| Formula | Space group | Method | Result |
|---|---|---|---|
| Yb5Si4 | Pnma | r2SCAN meta-GGA | N_5d(E_F) of Yb in states/(eV·Yb atom) 0.18; N_4f(E_F) of Yb in states/(eV·Yb atom) 3.62; N_3p(E_F) of Si in states/(eV·Si atom) 0.17 |
| Nb2N | Pnnm | r2SCAN meta-GGA | N_4d(E_F) of Nb in states/(eV·Nb atom) 0.60; N_2p(E_F) of N in states/(eV·N atom) 0.082 |